DFT results

* initially bare Ge(100), with buckled dimers (p(2×2)), after adsorbing 12.5 N per nm², removal of one surface atom as Ge(g), 1.28 nm² cell: rev-vdW-DF2//r²SCAN+rVV10 (remark: not checked against measurements; a rebuilt layer, which a real surface needn't reach; an upper bound) energy of removal at the most favourable site found, using surface ligands where any are needed 4.23 eV
* hydroxylated monoclinic ZrO$_2$(-111) with 4.5 μ-OH per nm², after adsorbing 4.5 HCl/nm², removal of one surface atom as H2O(g), cell area 1.33 nm²: rev-vdW-DF2//r²SCAN+rVV10 (remark: not checked against measurements; a rebuilt layer, which a real surface needn't reach; an upper bound) energy of removal at the most favourable site found, using surface ligands where any are needed 1.07 eV
* Cl-exchanged hydroxylated wurtzite ZnO(0001) (initially 5.6 bridging OH per nm², 3.7 OH per nm² converted to Cl), removal of one surface atom as ZnCl2(g), cell area 1.08 nm²: rev-vdW-DF2//r²SCAN+rVV10 (remark: not checked against measurements; an upper bound; the polar slab has an unscreened field) energy of removal at the most favourable site found, using surface ligands where any are needed 3.56 eV
* fluorinated bixbyite In2O3(111), with 3.4 bridging F per nm², after adsorbing 0.6 HF per nm², removal of one surface atom as InF3(g), 1.78 nm² cell: HSE06//r²SCAN+rVV10 (remark: not checked against measurements; an upper bound) energy of removal at the most favourable site found, using surface ligands where any are needed 5.55 eV
* rearranged form of bare β-Ga2O3(010), after adsorbing 5.1 HBr per nm², removal of one surface atom as H2O(g), 1.37 nm² cell: r²SCAN+rVV10 (remark: not checked against measurements; a rebuilt layer, which a real surface needn't reach; an upper bound) energy of removal at the most favourable site found, using surface ligands where any are needed 2.44 eV
* initially bare anatase TiO2(101), after adsorbing 3.4 HF per nm², removal of one surface atom as TiF4(g), 1.16 nm² cell: HSE06//r²SCAN+rVV10 (remark: not checked against measurements; a rebuilt layer, which a real surface needn't reach; an upper bound) energy of removal at the most favourable site found, using surface ligands where any are needed 4.36 eV
* initially bare cubic TaN(100), after replacing 1.3 N per nm² by O, removal of one surface atom as NO(g), cell area 0.77 nm²: RPBE//r²SCAN+rVV10 (remark: not checked against measurements; a rebuilt layer, which a real surface needn't reach; an upper bound; r2SCAN+rVV10's magnetism here may be an artefact; the starting surface has a lower form) energy of removal at the most favourable site found, using surface ligands where any are needed 6.48 eV
* initially bare Mo(100), after adsorbing 2.5 S per nm², removal of one surface atom as Mo(g), 0.79 nm² cell: rev-vdW-DF2//r²SCAN+rVV10 (remark: not checked against measurements; an upper bound; r2SCAN+rVV10's magnetism here may be an artefact) energy of removal at the most favourable site found, using surface ligands where any are needed 7.40 eV